Simulation summary

compound  case  functional  remark  result
Ta(CH3)3Cl(ads) → Ta(CH3)2Cl(ads) + CH3(ads) on the Al-terminated (110) surface of Al3Ta at a C2H5 precoverage of 2.9 nm⁻²  1.4 nm² surface supercell  harmonic transition-state theory on optB88-vdW//rev-vdW-DF2  the same calculation in rev-vdW-DF2 missed its lab check on clean surfaces' barriers; the saddle has no imaginary mode on a rigid slab  log10 k_fwd (s⁻¹) at 200 °C 4.2; log10 k_fwd (s⁻¹) at 300 °C 5.9; log10 k_fwd (s⁻¹) at 400 °C 7.1; base-10 logarithm of the per-site reverse rate constant in s⁻¹ at 300 °C and unit coverages 5.0
the reaction cyclo[CH(O)CHCHCHCH]* → cyclo[CCHCH(O)CHCH]* + H* on Ir(100)  -  harmonic transition-state theory on optB88-vdW//rev-vdW-DF2  the same calculation in rev-vdW-DF2 missed its lab check on barriers  log10 k_fwd (s⁻¹) at 200 °C 4.4; log10 k_fwd (s⁻¹) at 300 °C 6.0; log10 k_fwd (s⁻¹) at 400 °C 7.1; base-10 logarithm of the per-site reverse rate constant in s⁻¹ at 300 °C and unit coverages 8.0
SiH2I2* → SiHI2* + H* on Br-precovered, Si-terminated tetragonal WSi2(112) (6.4 Br/nm²)  1.24 nm² surface supercell  harmonic transition-state theory on r2SCAN+rVV10//rev-vdW-DF2  the same calculation in rev-vdW-DF2 missed its lab check on clean surfaces' barriers; the surface itself rearranges; the layer has a lower arrangement that the search missed; the layer rearranges into a higher form than its reference, and a lower one may exist  log10 k_fwd (s⁻¹) at 200 °C -6.2; log10 k_fwd (s⁻¹) at 300 °C -2.9; log10 k_fwd (s⁻¹) at 400 °C -0.6
reaction Sc(Me-amd)3* → Sc(Me-amd)2* + Me-amd* on Al/Sc-terminated Al3Sc(111) precovered with 3.4 C2H5 per nm²  2.03 nm² cell, Me-amd: N,N'-dimethylacetamidinate  harmonic transition-state theory on RPBE//rev-vdW-DF2  the saddle has no imaginary mode on a rigid slab; may be too fast, as any rise to the separated fragments isn't counted; the reactant is unbound in this method, so this means little  log10 k_fwd (s⁻¹) at 200 °C 4.8; log10 k_fwd (s⁻¹) at 300 °C 5.9; log10 k_fwd (s⁻¹) at 400 °C 6.7
cyclo[CCHCHCHCH]_ads → cyclo[CCCHCHCH]_ads + H_ads at the Si/Ti-terminated Ti5Si3(0001) surface  -  harmonic transition-state theory on optB88-vdW//rev-vdW-DF2  the same calculation in rev-vdW-DF2 missed its lab check on barriers; the program warned about an electronic state  log10 k_fwd (s⁻¹) at 200 °C 10.4; log10 k_fwd (s⁻¹) at 300 °C 10.8; log10 k_fwd (s⁻¹) at 400 °C 11.1; base-10 logarithm of the per-site reverse rate constant in s⁻¹ at 300 °C and unit coverages -3.6
reaction AlH2(Me-amd)* → AlH2* + Me-amd* on Al-terminated NiAl(100)  Me-amd: N,N'-dimethylacetamidinate  harmonic transition-state theory on rev-vdW-DF2  this method missed its lab check on barriers; the barrier may be far too high, as the path may not begin at the reactant's lowest pose  log10 k_fwd (s⁻¹) at 200 °C 5.1; log10 k_fwd (s⁻¹) at 300 °C 6.8; log10 k_fwd (s⁻¹) at 400 °C 7.9; base-10 logarithm of the per-site reverse rate constant in s⁻¹ at 300 °C and unit coverages 7.1; reactive sticking coefficient at 300 °C (log10) 0.0
reaction HfCpNCl* → HfCpN* + Cl* on Hf/N-terminated HfN(100)  -  harmonic transition-state theory on rev-vdW-DF2  this method missed its lab check on barriers  log10 k_fwd (s⁻¹) at 200 °C 3.9; log10 k_fwd (s⁻¹) at 300 °C 5.5; log10 k_fwd (s⁻¹) at 400 °C 6.6; base-10 logarithm of the per-site reverse rate constant in s⁻¹ at 300 °C and unit coverages 8.2
bond-breaking step RuF5* → RuF4* + fluorine adatom on ruthenium (0001) with a preadsorbed C2H5 density of 4.9 nm⁻²  1.02 nm² surface supercell  harmonic transition-state theory on optB88-vdW//rev-vdW-DF2  the same calculation in rev-vdW-DF2 missed its lab check on clean surfaces' barriers; the layer rearranges into a higher form than its reference, and a lower one may exist; the layer has a lower arrangement that the search missed; the search may have missed a lower arrangement of the layer; may be too fast, as any rise to the separated fragments isn't counted; further bonds break past the saddle  log10 k_fwd (s⁻¹) at 200 °C 10.8; log10 k_fwd (s⁻¹) at 300 °C 11.3; log10 k_fwd (s⁻¹) at 400 °C 11.6
CH3CHC* → CH2CHC* + H* step on the (101) face of Al/Cu-terminated θ-CuAl2  -  harmonic transition-state theory on optB88-vdW//rev-vdW-DF2  the same calculation in rev-vdW-DF2 missed its lab check on barriers  log10 k_fwd (s⁻¹) at 200 °C -0.5; log10 k_fwd (s⁻¹) at 300 °C 1.8; log10 k_fwd (s⁻¹) at 400 °C 3.4; base-10 logarithm of the per-site reverse rate constant in s⁻¹ at 300 °C and unit coverages 4.3
surface reaction SiI2CH3(a) → CH3(a) + SiI2(a) on (Sc,Si)-terminated ScSi(010) in the c < a < b axis convention  -  harmonic transition-state theory on r2SCAN+rVV10//rev-vdW-DF2  the same calculation in rev-vdW-DF2 missed its lab check on barriers; only an estimate, as no saddle converged; a reactant or product has no intact minimum; further bonds break past the saddle  log10 k_fwd (s⁻¹) at 200 °C 8.5; log10 k_fwd (s⁻¹) at 300 °C 9.3; log10 k_fwd (s⁻¹) at 400 °C 9.8
reaction Ti(CH3)2Cp2* → Ti(CH2)(CH3)Cp2* + H* on Si-terminated C54-TiSi2(111) precovered with 17.6 Ti per nm²  1.82 nm² surface supercell  harmonic transition-state theory on RPBE//rev-vdW-DF2  the program warned about an electronic state; it may split as it lands; may be too fast, as any rise to the separated fragments isn't counted  log10 k_fwd (s⁻¹) at 200 °C 10.4; log10 k_fwd (s⁻¹) at 300 °C 10.8; log10 k_fwd (s⁻¹) at 400 °C 11.1
the reaction NH3* + Br* → NH2* + HBr* on Al-terminated D023-ZrAl3(110)  -  harmonic transition-state theory on r2SCAN+rVV10//rev-vdW-DF2  the same calculation in rev-vdW-DF2 missed its lab check on barriers  log10(k_f/s⁻¹) at 200 °C, per site at unit coverages -4.7; log10(k_f/s⁻¹) at 300 °C, per site at unit coverages -1.8; log10(k_f/s⁻¹) at 400 °C, per site at unit coverages 0.3; base-10 logarithm of the per-site reverse rate constant in s⁻¹ at 300 °C and unit coverages 7.3